Computed values

When amorphous Se-Ge-Ga (28 at.% Ge and 26 at.% Ga, balance Se) is calculated with DFT (r2SCAN) (remark: a learned potential made the glass), the static relative permittivity εr is 14.917.
When amorphous Se-Ge-Te (14 at.% Ge and 11 at.% Te, balance Se) is calculated with DFT (r2SCAN) (remark: a learned potential made the glass), the static relative permittivity εr is 10.545.
We ran DFT (r2SCAN) on amorphous Te-Ge-Si (29 at.% Ge and 28 at.% Si, balance Te) (remark: a learned potential made the glass) and found that its static relative permittivity εr is 17.192.
When amorphous Si29.8Al11O24.8N34.3 is calculated with DFT (r2SCAN) (remark: a learned potential made the glass), the static relative permittivity εr is 7.854.
We ran DFT (r2SCAN) on amorphous Hf58Mg42 oxide (remark: a learned potential made the glass) and found that its static relative permittivity εr is 15.893.
We ran DFT (r2SCAN) on amorphous ITO (In:Sn = 66:34) (remark: a learned potential made the glass) and found that its static relative permittivity εr is 15.595.
We ran DFT (r2SCAN) on amorphous titanium silicon germanium lanthanum oxide (Ti0.7Si0.15Ge0.09La0.06O1.97) (remark: a learned potential made the glass) and found that its static relative permittivity εr is 20.591.
When amorphous boron calcium silicon aluminum oxide (B0.53Ca0.2Si0.18Al0.09O1.49) is calculated with DFT (r2SCAN) (remark: a learned potential made the glass), the static relative permittivity εr is 6.063.
When amorphous Si31Te51S18 is calculated with DFT (r2SCAN) (remark: a learned potential made the glass), the static relative permittivity εr is 9.014.
When amorphous (Hf0.72Si0.28)O2 is calculated with DFT (r2SCAN) (remark: a learned potential made the glass), the static relative permittivity εr is 13.642.
We ran DFT (r2SCAN) on amorphous tin indium aluminum oxide (Sn0.53In0.31Al0.16O1.765) (remark: a learned potential made the glass) and found that its static relative permittivity εr is 14.306.
We ran DFT (r2SCAN) on amorphous zinc magnesium tungsten gallium oxide (Zn0.57Mg0.28W0.08Ga0.07O1.195) (remark: a learned potential made the glass) and found that its static relative permittivity εr is 13.611.
When amorphous Ge28As22Se36Te14 is calculated with DFT (r2SCAN) (remark: a learned potential made the glass), the static relative permittivity εr is 13.843.
We ran DFT (r2SCAN) on amorphous Al24.2Hf16.1O41.8N17.9 (remark: a learned potential made the glass) and found that its static relative permittivity εr is 13.744.
When Si0.91Al0.09O0.839N0.744 glass is calculated with DFT (r2SCAN) (remark: a learned potential made the glass), the static relative permittivity εr is 6.456.
When amorphous aluminum silicon oxide (Al0.65Si0.35O1.675) is calculated with DFT (r2SCAN) (remark: a learned potential made the glass), the static relative permittivity εr is 6.867.
When amorphous Hf13.7Al9.9La9.5Y8.3O38.1N20.5 is calculated with DFT (r2SCAN) (remark: a learned potential made the glass), the static relative permittivity εr is 20.102.
When amorphous aluminum hafnium scandium oxide (Al0.46Hf0.39Sc0.15O1.695) is calculated with DFT (r2SCAN) (remark: a learned potential made the glass), the static relative permittivity εr is 13.597.
When amorphous IGO (Ga:In = 57:43) is calculated with DFT (r2SCAN) (remark: a learned potential made the glass), the static relative permittivity εr is 14.569.
We ran DFT (r2SCAN) on amorphous Si31.5La9.4O23N36 (remark: a learned potential made the glass) and found that its static relative permittivity εr is 12.365.
We ran DFT (r2SCAN) on amorphous hafnium strontium aluminum oxide (Hf0.73Sr0.22Al0.05O1.755) (remark: a learned potential made the glass) and found that its static relative permittivity εr is 17.485.
When amorphous tantalum germanium zirconium oxide (Ta0.58Ge0.3Zr0.12O2.29) is calculated with DFT (r2SCAN) (remark: a learned potential made the glass), the static relative permittivity εr is 13.671.
When amorphous As44Ge25Se31 is calculated with DFT (r2SCAN) (remark: a learned potential made the glass), the static relative permittivity εr is 13.675.
When amorphous (Al0.67B0.33)2O3 is calculated with DFT (r2SCAN) (remark: a learned potential made the glass), the static relative permittivity εr is 7.074.
When amorphous Al38.5Zr2.5O52N7.1 is calculated with DFT (r2SCAN) (remark: a learned potential made the glass), the static relative permittivity εr is 9.388.
We ran DFT (r2SCAN) on amorphous silicon aluminum boron lithium oxide (Si0.34Al0.23B0.22Li0.21O1.46) (remark: a learned potential made the glass) and found that its static relative permittivity εr is 5.852.
We ran DFT (r2SCAN) on amorphous zirconium lanthanum tellurium oxide (Zr0.35La0.13Te0.52O1.935) (remark: a learned potential made the glass) and found that its static relative permittivity εr is 18.476.
When amorphous Zr26.4Hf9.7O47.3N16.6 is calculated with DFT (r2SCAN) (remark: a learned potential made the glass), the static relative permittivity εr is 25.762.
When amorphous Hf54Sr25Nb21 oxide is calculated with DFT (r2SCAN) (remark: a learned potential made the glass), the static relative permittivity εr is 16.810.
We ran DFT (r2SCAN) on amorphous Ta70Si30 oxide (remark: a learned potential made the glass) and found that its static relative permittivity εr is 13.237.
When amorphous Si59P24Sr17 oxide is calculated with DFT (r2SCAN) (remark: a learned potential made the glass), the static relative permittivity εr is 5.352.
When amorphous Si20.7B11.7Mg5.3O58.6N3.7 is calculated with DFT (r2SCAN) (remark: a learned potential made the glass), the static relative permittivity εr is 4.671.